First-principles data

Crystal & System & Method & Remark & Zr 3d5/2 core-electron binding energy (CEBE) from the adsorbate-free substrate's vacuum level on a scale anchored to one measured line [eV] \\
\hline
hydroxylated monoclinic ZrO2(-111), with 4.5 bridging OH per nm² & surface Zr atom (bonded to 6 O, and to O of the adsorbate; 1.6 Å below the adsorbate-free surface's top heavy atom) beside intact adsorbed Mo(CO)6, coverage 0.75 per nm² & HSE06 ΔSCF on r2SCAN+rVV10 geometries & its lab check passed, but had no case like this; its calibration, in a metal, may not carry over; less sure for a transition metal in a compound & 185.92 \\